Calculations on the (001) surface of Ba2MgO3 in C2/c (18.7 Å film) with DFT (r2SCAN) yield a CBM depth below vacuum of 1.05 eV.
Calculations on monoclinic Rh2BiPS2 in P21 with MACE-MPA-0+D3(BJ) (machine-learned potential) yield a transverse wave speed cT in a polycrystalline solid of 2.816 km s⁻¹ and an elastic-constant Debye temperature TD of 362.3 K.
With SG4, we obtain for neutral interstitial platinum (Pt_i) in triclinic La3PtSi3 (lanthanum platinum silicide) in P-1 (28 atoms per supercell, pure elements as reference) (remark: doubtful: it includes the strain energy of another functional's geometry) a defect formation energy of 0.02 eV.
With PET-OMat-S (machine-learned potential), we obtain for monoclinic Ag2Al2Se3S in C2 a bulk modulus B0 of 54 GPa.
With DFT (r2SCAN), we obtain for gold on the mercury site (Au_Hg) (next to 4 Te) in tetragonal Hg5SeTe4 in I-4 (1 in every 15 substituted) a cell parameter a of 10.27 Å, a length of lattice vector c of 6.408 Å, a ⟨d⟩ from the doped site to its 4 NNs of 2.711 Å and a change in average atomic volume of -1.226 %.
Calculations on Rh5Si2Ge in Pbam with hybrid DFT (HSE06) yield a DOS within ~0.4 eV of EF of 0.350 states/eV per atom and a mixing enthalpy with respect to Pbam Rh5Si3 and Pbam Rh5Ge3 of 23.45 meV per atom.
Calculations on the (110) surface of Sc2RuCo in Fm-3m (4.4 Å film) with hybrid DFT (HSE06) (remark: doubtful: it includes the strain energy of another functional's geometry) yield a surface formation energy of 1.53 J/m2.
Calculations on LaZr2Ir2 in I4/mmm with DFT-PBEsol (remark: without LO-TO splitting) yield a highest Γ-point phonon frequency of 231 cm-1.
Calculations on the (110) surface of Ti2CrRh in P4/mmm (10.6 Å film) with DFT-PBEsol yield a calculated band gap Eg of 0.00 eV.
With DFT-PBEsol, we obtain for samarium on the gadolinium site (Sm_Gd) (9-fold site) in monoclinic Gd2SiO5 in P21/c (1 in every 8 substituted) a total magnetic moment per cell of 54 μ_B and a maximum site-projected spin moment of 6.804 μ_B.
Calculations on orthorhombic Mg2InCuAl3Ge2 in Amm2 with PBEsol+D3(BJ) yield a DOS within ~0.4 eV of EF of 0.309 states/eV per atom, a Hill shear modulus of 39.00 GPa, a Young's modulus (Voigt–Reuss–Hill average) of 100.7 GPa, a highest zone-center phonon frequency of the computed cell of 319.2 cm-1, a mixing enthalpy with respect to P-62m Mg3CuAl3Ge2 and P-62m In3CuAl3Ge2 of 13.87 meV per atom and a Poisson's ratio νH in the Hill approximation of 0.291.
Calculations on the (100) surface of SrCu2Si2 in I4/mmm (6.2 Å film) with DFT-PBEsol (remark: doubtful) yield a DOS within ~0.2 eV of EF of 0.478 states/eV per atom.